Simulation summary

extra Ti atom in porous organosilicate dielectric (SiCOH) with 2 CH3 : 3 Si, 0 charge state, average over supercells
functional: PBEsol on r2SCAN geometries
remark: not checked against measurements; the glass is a bond-switching model; charge or spin leaves the guest in some cells; a lower path may be missing; a saddle is unconfirmed
barrier for 10 Å migration out of its deepest site: 2.79 eV

SnSSe (S-Sn-Se from the bottom) on GaSe bilayer in AbbA CaB stacking, site order bottom to top, uppercase = anion, coherently strained layers
functional: optB86b-vdW
remark: not checked against measurements
electrostatic potential of the top vacuum region relative to the bottom one: 253.1 mV
in-plane rigid-layer mode frequency: 14.9 1/cm
LB mode frequency (rigid-layer approximation): 26.6 1/cm

zinc-blende GaAs, native Ga interstitial (Ga_i), most favourable atomic arrangement for each defect charge
functional: r2SCAN
isotropic elastic dipole in charge state +1 with the Fermi level at the VBM (positive for lattice expansion): 9.5 eV

amorphous In-Ga-O with In:Ga = 1:2, O atom (bonded to 3 In; 3.11 Å from the defect) at an O vacancy holding one H (charge -1; as H on metal; the missing O was bonded to 1 In and 2 Ga; nearest metals Ga at 1.8 Å, In at 2.1 Å, Ga at 2.4 Å, In at 3.0 Å and Ga at 3.6 Å)
functional: LAK on r2SCAN geometries
remark: such values missed their lab check; a learned potential made the glass; it may ionize in a larger cell; metals trap two of the electrons, and in HSE06 such forms are almost never as stable as charge +1
¹⁷O quadrupole coupling constant (C_Q): 3.30 MHz

HfSiO4 (I41/amd), P on Si's site next to P on Si's site, charge +1, spin 1/2, about C1 symmetry
functional: PBEsol on HSE06 geometries
remark: this charge is never the stable one
summed spin population Σρ(Hf): 0.07 electrons
summed spin population Σρ(O): 0.48 electrons
summed spin population Σρ(P): 0.44 electrons
summed spin population Σρ(Si): 0.01 electrons

wurtzite AlN (P63mc), Li on Al's site next to Li on Al's site, charge -1, spin 1/2, about C1 symmetry, nucleus: Al with 4 N at 1.86 to 1.95 Å, 1.95 Å from the atom with the most spin
functional: DD-PBE0 on HSE06 geometries
remark: the ground state is unsure; the isotropic part lacks core polarization
²⁷Al Fermi contact coupling A_iso: -8.41 MHz
²⁷Al dipolar hyperfine coupling b (A∥ = a_iso + 2b): 1.73 MHz

α-quartz SiO2(10-10) with 7.6 vicinal silanols per nm², C atom (bonded to 3 H and Al; C-Al 1.96 Å) of intact adsorbed AlMe2Cl, coverage 0.76 per nm²
functional: PBEsol ΔSCF on r2SCAN+rVV10 geometries
remark: its lab check passed, but had no case like this
binding energy Eb of the carbon 1s level with respect to the vacuum level of the surface without adsorbates (calibrated to one measured line): 289.00 eV

P in place of Si at the coincidence heterointerface of tetragonal MoSi2(110) and pure Ti(0001), areal solute density 1/0.71 nm⁻², commensurate 4:9 surface cells, θ = 0.1°, ε(Ti) = 2.8%, 2.5%
functional: r2SCAN
remark: this method missed its lab check; an idealized interface, with no sites tried inside the Ti; a lower structure may exist; a lower, rearranged form isn't counted; the conductor would break within itself first
Δ(2γ_int) per solute atom in the Rice-Wang model, solute on the MoSi2 fracture surface (negative = embrittling): 0.46 eV
change in work of separation per unit area, solute on the MoSi2 fracture surface: 0.10 J/m^2

hydroxylated α-Al2O3(0001), with 15.3 bridging OH per nm², band of the skeletal bend at C bonded to three C and Ru (the lower in wavenumber of 2 such; one mode per cell) at the reacting site after the step Ru(dmbd)(CO)3 → Ru(dmbd)(CO)2* + CO (dmbd = 2,3-dimethylbutadiene), 1.4 nm² cell
functional: PBEsol
remark: not checked against measurements; the product may have lower forms
IR intensity per cell with the field normal to the surface: 1.6 km/mol

aqueous In(OH)F(H2O)-NHIn(OH)2(H2O) + HCl reaction (In–N cleavage, InN cluster model), 3 more waters included explicitly, 1 mol dm⁻³ etchant with its components already associated, metal first takes up the new ligand
functional: PBE0-D3(BJ)/SMD//B3LYP-D4
remark: this method missed its lab check; the change with temperature is unreliable; the metal has fewer neighbors than in many solids, so may react far more easily than its film; the metal may hold too few waters; ωB97M-V's barriers on metals are below measured ones; forms with a further bridge, which can be much lower, were left out
log10 of the Eyring rate constant per bond (s⁻¹) at 80 °C and 1 M preassociated etchant: 3.9

4H-SiC, P substituting for C paired with P substituting for Si (PC–PSi), 4H polytype, charge +1, spin 1/2, on the hexagonal site of C and the quasi-cubic site of Si, about Cs symmetry, nucleus: P with 3 Si at 2.15 to 2.17 Å and 1 P at 2.20 Å, part of the defect, 2.2 Å from the atom with the most spin
functional: r2SCAN on HSE06 geometries
remark: this charge is never the stable one; the isotropic part lacks core polarization
isotropic ³¹P hyperfine coupling constant: 343 MHz
anisotropic part of the ³¹P hyperfine tensor, (A∥ − a_iso)/2: 19.8 MHz

single Sn adatom at an A step (with a square microfacet) of Ir(111)
functional: transition-state theory on RPBE with r2SCAN+rVV10's prefactor
remark: the same calculation in r2SCAN+rVV10 missed its lab check on barriers
per-path rate constant for hopping along the foot of the step at 25 °C: 4000 s⁻¹
per-path rate constant for hopping along the foot of the step at 100 °C: 250000 s⁻¹
per-path rate constant for hopping along the foot of the step at 250 °C: 2.8e+07 s⁻¹
per-path rate constant for hopping along the foot of the step at 400 °C: 3.9e+08 s⁻¹